Simulation summary

When strontium lanthanum ruthenium germanide (SrLaRu2Ge2) (#99) is calculated with HISS, the near-Fermi-level density of states (DOS, window half-width ≈ 0.4 eV) is 0.493 states/eV per atom.
When a neutral iridium vacancy (site 1 of 3) in intermetallic Hf2Ir5Pt (#55) (32-atom cell) is calculated with r2SCAN+SOC, the near-Fermi-level density of states (DOS, window half-width ≈ 0.4 eV) is 0.646 states/eV per atom.
When a neutral Ga-on-N antisite in Sc3GaN (Pm-3m) (35-atom cell) is calculated with PBEsol, the near-Fermi-level density of states (DOS, window half-width ≈ 0.4 eV) is 0.410 states/eV per atom.
We ran PBEsol on tantalum incorporated on the hafnium sublattice in intermetallic HfPd6Al (#123) (1 in 4) and found that its near-Fermi-level density of states (DOS, window half-width ≈ 0.4 eV) is 0.426 states/eV per atom.